First-principles data

Q: What does DFT (r2SCAN) give for ordered K1.5Na0.5CrO4 (P-3m1)?
A: The highest polar LO phonon frequency is 1030 1/cm.

Q: What does r2SCAN and r2SCAN+rVV10 give for AgYTeSe (P21)?
A: The highest polar LO phonon frequency is 218 1/cm.

Task: estimate the r2SCAN and r2SCAN+rVV10 result for ThBaBr6 (Pmma).
Answer: highest polar LO phonon frequency 182 1/cm

Q: What does DFT (r2SCAN) give for Sr3LaC2N4F5 (Cm)?
A: The highest polar LO phonon frequency is 2127 1/cm.

Q: What does DFT (r2SCAN) give for NaCaSiO4H (P21)?
A: The highest polar LO phonon frequency is 2647 1/cm.

Task: estimate the r2SCAN+rVV10 and HSE06 result for C4H6CuO5 (Pmn21).
Answer: highest polar LO phonon frequency 3613 1/cm

Task: estimate the DFT (r2SCAN) result for LiMoO6P (P21/c).
Answer: highest polar LO phonon frequency 1143 1/cm

Task: estimate the DFT (r2SCAN) result for Sm4Na5Si4O16F (I-4).
Answer: highest polar LO phonon frequency 1034 1/cm